Compound & Symmetry & System & Method & Remark & Result \\
\hline
4H-silicon carbide & - & N–Cl defect pair ($\mathrm{N_{i}}$–$\mathrm{Cl_{C}}$), lowest-energy configuration for each charge state & HSE06 & not checked against measurements & relaxation volume (charge 0) 16.2 Å³; slope of the formation energy with tensile biaxial strain in the (001) plane (charge 0) -103 meV/%; slope of the formation energy with tensile strain under uniaxial stress along [100] (charge 0) -41 meV/% \\
aqueous-phase scission of the silicon–germanium bond in Si(GeH$_{3}$)(OH)$_{2}$-GeH$_{3}$ (a molecular model for SiGe) by the HF$_{2}$⁻ ion & - & plus 2 explicit H2O, etchant conc. 1 M, proceeding associatively & ωB97M-V/SMD//B3LYP-D4 & this method missed its lab check & Gibbs energy of the product complex relative to the separated reactants (25 °C) -95.6 kJ/mol \\
N_O near the a-Al$_{2}$O$_{3}$/a-InGa$_{3}$Zn$_{2}$O$_{8}$ interface & - & site with 2 Al and 1 Ga neighbors in amorphous Al$_{2}$O$_{3}$, 1.8 Å away from interface 1 & HSE06 & one site in one model & net spin moment (charge state -1) 0.00 μB; length of the N atom's shortest bond, to Al (charge state -1) 1.897 Å; intrinsic atomic orbital (IAO) charge of the N atom (charge state -1) -1.02 e \\
zinc-blende GaAs & F-43m & Se on As's site next to a vacancy of Ga, in its lowest form at each charge & HSE06 & - & relaxation volume (charge -1, Fermi level at the valence band top) -11.2 Å³; relaxation volume (charge -1, Fermi level at the conduction band bottom) -30.0 Å³; slope of the formation energy with tensile biaxial strain in the (001) plane (charge -1, Fermi level at the valence band top, minimum over orientations) 40 meV/%; slope of the formation energy with tensile biaxial strain in the (001) plane (charge -1, Fermi level at the valence band top, maximum over orientations) 67 meV/%; slope of the formation energy with tensile strain under uniaxial stress along [110] (charge -1, Fermi level at the valence band top, minimum over orientations) 10 meV/%; slope of the formation energy with tensile strain under uniaxial stress along [110] (charge -1, Fermi level at the valence band top, maximum over orientations) 56 meV/% \\
Ta in place of one Si atom in the top plane of the Mo/Si-terminated tetragonal MoSi2(110) surface & - & - & rev-vdW-DF2 & - & height of Ta above the clean surface's top atoms 0.13 Å; displacement of Ta from the lattice site 0.14 Å; distance from Ta to the nearest Si 2.59 Å; distance from Ta to the nearest Mo 2.69 Å; Bader charge of Ta 0.80 e; largest displacement of a host atom 0.14 Å \\
reaction CoH(tmeda)Cl* + H* → Co(tmeda)Cl* + H2* on Co(0001) & - & tmeda: tetramethylethylenediamine & r2SCAN+rVV10//rev-vdW-DF2 & this method puts whole depositions too far uphill; a pose with a barely broken bond is lower & reaction energy (each species adsorbed separately) 1.05 eV \\
V_O–2H complex near the Al$_{2}$O$_{3}$/In$_{0.5}$Ga$_{0.5}$As(110) interface & - & in amorphous Al$_{2}$O$_{3}$, 0.3 Å from interface 1, where Al$_{2}$O$_{3}$ meets the top (110) surface of In$_{0.5}$Ga$_{0.5}$As & HISS & one site in one model; includes a wider rearrangement of the stack; not checked against measurements & binding energy (positive if bound) relative to 2 free H atoms (charge 0 before and after) 3.10 eV; binding energy (positive if bound) relative to 2 free H atoms (Fermi level at mid-gap of In0.5Ga0.5As) 4.62 eV; binding energy (positive if bound) relative to 2 free H atoms (Fermi level at the CBM of In0.5Ga0.5As) 3.79 eV \\
bare β-Si$_{3}$N$_{4}$ (0001) surface & - & C atom (bonded to 3 H and C; 3.3 Å above the adsorbate-free surface's top heavy atom; one of 5 alike) of intact adsorbed SiH2(NHtBu)2, surface coverage 0.67 nm⁻² & r2SCAN+rVV10 & the surface is metastable, as it has a lower form; partly dissociated, with a bond stretched by over 18%; at best metastable, as a reacted form is lower & bond length C-H 1.09 Å; bond length C-C 1.53 Å \\
the aqueous equilibrium [Te(HPO4)(OH)5]⁻ ⇌ [Te(PO4)(OH)5]²⁻ + H⁺ & - & ligand, in any protonation state: phosphate & ωB97M-V/C-PCM//B3LYP-D4 with no outer waters and a literature proton hydration energy & the same calculation in ωB97M-V/SMD missed its lab check & pKa at 25 °C 8.8 \\
attack of H$_{3}$PO$_{4}$(aq) that breaks the Si–N bond of Si(NHSiH$_{3}$)F$_{2}$-NHSiH$_{3}$ (a cluster representing silicon nitride) & - & plus 3 explicit H2O, etchant conc. 1 M, proceeding associatively & ωB97M-V/SMD//B3LYP-D4 & this method missed its lab check & Gibbs energy of the first intermediate relative to the separated reactants (adduct, 25 °C) 27.8 kJ/mol \\
chlorine-terminated (101) surface of α-cristobalite SiO$_{2}$ with 4.9 Cl atoms/nm² & - & reacted O3 (turned into ClO3 (with Cl from the slab, on Si)), surface coverage 0.61 nm⁻² & r2SCAN on r2SCAN+rVV10 geometries & other products may be lower & shift of the vacuum level by the adsorbate (relative to the adsorbate-free surface) 0.04 eV \\
SiH$_{2}$Cl$_{2}$ adsorbed on silicon-terminated IrSi(011) (lattice axes b < a < c) with a precoverage of 7.6 Si per nm² & - & lateral cell area: 1.57 nm² & optB88-vdW//rev-vdW-DF2 & the same calculation in rev-vdW-DF2 missed its lab check on clean surfaces; an adsorbed state may be short-lived & change in adsorption energy from the clean surface (positive if weaker) -0.02 eV \\
gaseous NiMe2(cod)⁺ & - & rearranged, cation of: (1,5-cyclooctadiene)dimethylnickel & ωB97M-V//ωB97X-D3(BJ) & - & ground-state spin multiplicity 2 \\
InGaZnO$_{4}$ quenched into the amorphous state at 3 K ps⁻¹ & - & Ga atom (bonded to 4 O; 2.89 Å from the defect) at an O vacancy holding one H (charge -1; as H on metal; the missing O was bonded to 1 In, 1 Ga and 1 Zn; nearest metals Ga at 1.6 Å, In at 1.9 Å, Zn at 1.9 Å, Ga at 3.2 Å and In at 3.5 Å) & LAK on r2SCAN geometries & such values missed their lab check; a learned potential made the glass; metals trap two of the electrons, and in HSE06 such forms are almost never as stable as charge +1; includes a lasting rearrangement of the glass & quadrupole coupling C_Q of ⁷¹Ga 11.1 MHz \\
amorphous HfO2 on amorphous InGaZnO4 & - & O atom (bonded to 1 Sn at 2.07 Å and 3 In at 2.11 to 2.35 Å; bonded to the added Sn; 3.3 Å into the amorphous InGaZnO4 from the interface) at Sn on Ga's site (charge +1; 3.3 Å into the amorphous InGaZnO4 from the interface) in a stack & HSE06 & one small model of the interface; includes a wider rearrangement of the stack & intrinsic-atomic-orbital (IAO) charge of O (ground state) -0.83 e \\
a bilayer of BiTeBr (Br-Bi-Te from the bottom) on BiTeBr (Te-Bi-Br from the bottom) in AbC AbC stacking & - & sites lettered from the bottom, anions in capitals & rev-vdW-DF2 & not checked against measurements & computed band gap 1.53 eV \\
rutile titania & P4$_{2}$/mnm & Co atom occupying a Ti lattice site (CoTi), charge 0, spin 1/2, about C1 symmetry, nucleus: O with 1 Co at 1.89 Å and 2 Ti at 1.92 to 1.98 Å, 1.89 Å from the atom with the most spin, mean of 3 alike & DD-PBE0 on HSE06 geometries & a lower, rearranged state exists & isotropic ¹⁷O hyperfine coupling a -2.02 MHz; axial ¹⁷O hyperfine coupling b (A∥ = a + 2b) 5.75 MHz; quadrupole coupling eQVzz/h of ¹⁷O -5.39 MHz; net spin on the atom (in its Voronoi cell) 0.002 electrons \\
silicon & - & S–B defect pair (SSi–BSi), spin magnetic moments of 0 and 1 μB in charge states +1 and 0, respectively & HISS & this method missed its lab check & transition level above valence band (+1/0) 1.11 eV; transition level below conduction band (+1/0) 0.31 eV \\
ordered Hf$_{0.5}$Zr$_{0.5}$O$_{2}$ & Pc & vacancy–Sr defect pair (VO–SrHf), polar orthorhombic phase, Hf and Zr in alternate (001) planes, charge +1, spin 1/2, on the O site with 2 Hf and 1 Zr at a mean 2.11 Å, about C1 symmetry, nucleus: Zr with 7 O at 2.07 to 2.26 Å, 2.07 Å from the atom with the most spin & PBEsol on HSE06 geometries & this charge is never the stable one; the isotropic part lacks core polarization & axial ⁹¹Zr hyperfine coupling b (A∥ = a + 2b) -0.79 MHz \\
BCl$_{2}$⁻ formation by dissociative electron attachment to gas-phase BCl$_{2}$(hmds), with neutral hmds as co-fragment & - & hmds: bis(trimethylsilyl)amido & r2SCAN-D4//ωB97X-D3(BJ) & not checked against measurements & thermochemical threshold energy at 0 K 4.12 eV \\
β-gallium(III) oxide & - & Li–Hf defect pair (LiGa–HfGa), charge 0, spin 1/2, on the Ga site with 6 O at a mean 2.00 Å and the Ga site with 6 O at a mean 2.00 Å, about C1 symmetry, nucleus: Ga with 6 O at 1.93 to 2.06 Å, 2.06 Å from the atom with the most spin & DD-PBE0 on HSE06 geometries & - & quadrupole coupling eQVzz/h of ⁶⁹Ga 19.9 MHz; net spin on the atom (in its Voronoi cell) -0.006 electrons \\
reaction Cu(dmap)2* + H* → Cu(dmap)* + Hdmap* on Al/Cu-terminated η2-CuAl(001) (axes b < c < a) & - & Hdmap: 1-dimethylamino-2-propanol, dmap: 1-dimethylamino-2-propoxide & harmonic transition-state theory on rev-vdW-DF2 & this method missed its lab check on barriers & log10 of the forward rate constant in s⁻¹ (200 °C, per site at unit coverages) -4.7; log10 of the forward rate constant in s⁻¹ (300 °C, per site at unit coverages) -1.3; log10 of the forward rate constant in s⁻¹ (400 °C, per site at unit coverages) 1.1; log10 of the backward rate constant in s⁻¹ (300 °C, per site at unit coverages) 2.4 \\
initially bare (10-10) surface of GaN after replacing 2.0 N per nm² with 3 F each & - & reaction N(surface) + 3 HF(g) → 3 F(surface) + NH3(g), A = 0.99 nm² per surface cell & r2SCAN+rVV10 & not checked against measurements & mean reaction energy (from zero up to this coverage) -3.98 eV; mean reaction energy (from 1.0 per nm² up to this coverage) -3.65 eV \\
ordered AlSb$_{0.75}$As$_{0.25}$ & P-43m & Fe at an interstitial site ($\mathrm{Fe_{i}}$), atomically ordered alloy & r2SCAN+rVV10 with HSE06 band edges & a lower state may be missing & highest stable charge 1 e; lowest stable charge 0.00 e \\
otherwise H-covered Ge(001) with a (2×1) reconstruction & - & reaction Cl* + H* → HCl(g) (recombinative desorption) at neighbouring atoms of two dimers in one row (Ge-Cl and Si-H), lateral cell area of 2.56 nm² & r2SCAN+rVV10 & not checked against measurements & reaction energy (to the separated products) 2.70 eV \\
amorphous 5:1:6 indium-gallium-zinc oxide & - & In atom (bonded to 5 O; 2.82 Å from the defect) at an O vacancy holding one H (charge +1; as H on metal; the missing O was bonded to 3 In and 1 Ga; nearest metals Ga at 1.7 Å, In at 2.4 Å, In at 2.4 Å, In at 2.8 Å and Zn at 3.5 Å) & r²SCAN & such values missed their lab check, which had only other elements; a learned potential made the glass & quadrupole coupling C_Q of ¹¹⁵In 261 MHz; field-gradient asymmetry η 0.12 \\
amorphous HfO$_{2}$ film on amorphous Al$_{2}$O$_{3}$ & - & Al atom (bonded to 1 H at 1.64 Å and 3 O at 1.74 to 1.78 Å; bonded to the added H; 0.2 Å into the amorphous Al2O3 from the interface) at an O vacancy with added H (charge -1; 0.3 Å into the amorphous HfO2 from the interface) in a stack & r2SCAN ΔSCF on HSE06 geometries & atoms' shifts narrowly missed their lab check; one small model of the interface; includes a wider rearrangement of the stack; the frozen core made Al's shifts 12% off in test molecules & core-level Al 2p binding-energy shift (relative to the mean line inside the amorphous Al2O3 without the defect) -0.42 eV \\
a-SiC:H (42 at.% H, Si$_{40}$C$_{44}$H$_{60}$) & - & reaction Si-CH3 + HBr → Si-Br + CH4 of one molecule with one Si-CH3 bond, attack at Si in 4-fold C coordination, breaking a typical 1.86 Å bond to C, which has 3 H and 1 Si nearest neighbors and bond angles of 107°, 113° and 114° with that bond & r2SCAN+rVV10 & the glass is a bond-switching model; the highest of 2 saddles & zero-point correction to the transition-state energy (relative to the free gas and the empty glass) 0.14 eV \\
decomposition of SiI$_{3}$OC(CH$_{3}$)(CHC(CH$_{3}$)(O))* into SiI$_{2}$OC(CH$_{3}$)(CHC(CH$_{3}$)(O))* and I* on the Ni/Si termination of NiSi(010) (b < a < c axis convention) & - & - & harmonic transition-state theory on optB88-vdW//rev-vdW-DF2 & the same calculation in rev-vdW-DF2 missed its lab check on barriers; a lower, chelated state may have been missed; the barrier may be too low, as DFT didn't follow the whole path; it probably has a faster way to split & log10 of the forward rate constant in s⁻¹ (200 °C) 9.8; log10 of the forward rate constant in s⁻¹ (300 °C) 10.4; log10 of the forward rate constant in s⁻¹ (400 °C) 10.8 \\
c-boron nitride & - & H–Mg defect pair ($\mathrm{H_{i}}$–$\mathrm{Mg_{B}}$), charge 0, atom: N with 3 B at 1.50 to 1.51 Å and 1 Mg at 1.82 Å, 1.8 Å from the defect & r2SCAN ΔSCF & such values missed their lab check & core-level N 1s binding-energy shift (relative to the perfect crystal) -1.39 eV; initial-state part of the N 1s shift (relative to the perfect crystal) -1.62 eV; final-state (screening) part of the N 1s shift (relative to the perfect crystal) 0.23 eV \\
α-quartz germania & - & vacancy–Al defect pair (VO–AlGe), charge 0, spin 1/2, about C1 symmetry, nucleus: O with 2 Ge at 1.74 Å, 4.43 Å from the atom with the most spin & HSE06 & - & net p spin on the atom (in its PAW sphere) 0.005 electrons \\
ScBr$_{3}$ + (CH$_{3}$)$_{3}$CNH$_{2}$ → Sc((CH$_{3}$)$_{3}$CNH)Br$_{2}$ + HBr (protonolysis, gas phase) & - & - & CCSD(T)//ωB97X-D3(BJ) & the same calculation in ωB97M-V missed its lab check on transition metals' reaction enthalpies & reaction enthalpy at 298 K 72.5 kJ/mol \\